First-principles data

ZrPtSe2Te2 (P3m1, No. 156), +0.75% uniaxial strain along [11-20] by HSE06+D3(BJ) -> calculated VBM–CBM gap 0.00 eV
InSb, at 2 GPa by SCAN -> calculated VBM–CBM gap 0.00 eV; vs lab value: InSb (zincblende, F-43m) at ambient pressure: band gap = 0.18 eV (298 K)
Ga3BP4 (R3m, No. 160) by r²SCAN -> calculated VBM–CBM gap 1.01 eV
Tl2SnZn2Te4 (C2/m, No. 12), on the lattice of Cs2SnZn2Te4 by HISS -> calculated VBM–CBM gap 1.26 eV
RbBTiO4 (F-43m, No. 216) by DD-r2SCANH -> calculated VBM–CBM gap 7.33 eV
W2Mo2Al3Pt (Cmm2, No. 35) by HSE -> calculated VBM–CBM gap 0.00 eV
CrRh3 (Pm-3m) by rVV10 -> calculated VBM–CBM gap 0.00 eV
Ca2Mg2PAsI2 (P2/m, No. 10) by r²SCAN -> calculated VBM–CBM gap 1.46 eV
Ga4Se3S (P63mc), -2.4% biaxial strain in the (0001) plane by revTPSS -> calculated VBM–CBM gap 1.53 eV
La4As (Pm-3m, No. 221) by LAK -> calculated VBM–CBM gap 0.00 eV
AlB2P2Sb (P3m1) by sX-LDA -> calculated VBM–CBM gap 0.69 eV
YHOSe (P21/m) by TASK -> calculated VBM–CBM gap 3.48 eV
IrAsSe (P213, No. 198) by evGW0@r2SCAN -> calculated VBM–CBM gap 1.79 eV
LaAuO3 (Ama2, No. 40) by HSE -> calculated VBM–CBM gap 3.56 eV
YGaN2 (P2/m, No. 10) by vdW-DF-cx -> calculated VBM–CBM gap 0.89 eV
Mg2Zn2SeTe3 (P-4m2, No. 115), +0.75% shear strain between [100] and [001] by r²SCAN -> calculated VBM–CBM gap 2.19 eV
Ga4PAsSb2 (I-4, No. 82) by r2SCAN+D3(BJ) -> calculated VBM–CBM gap 0.90 eV
PbZn4Te2Se3 (Cm, No. 8), on the lattice of PbCd4Te2Se3 by evGW@r2SCAN -> calculated VBM–CBM gap 2.26 eV
Cu2CdGeSe3Te (Cm, No. 8), +0.5% uniaxial strain along [010] by BLYP -> calculated VBM–CBM gap 0.00 eV
orthorhombic tridymite (SiO2) (C2221, No. 20) by AM05 -> calculated VBM–CBM gap 5.82 eV; vs lab value: SiO2 (phase not stated): band gap = 9.0 eV (300 K)
CdZn4Se4Te (Imm2, No. 44) by PBE0 -> calculated VBM–CBM gap 2.21 eV
CoAlF5 (Immm, No. 71) by HSE -> calculated VBM–CBM gap 5.05 eV
HfAlC2 (P4/mmm), -2.4% uniaxial strain along [001] by vdW-DF-cx -> calculated VBM–CBM gap 0.00 eV
TiAuIn2 (P4/mmm, No. 123), -3.6% uniaxial strain along [001], other dimensions held by HSE12s+SOC -> calculated VBM–CBM gap 0.00 eV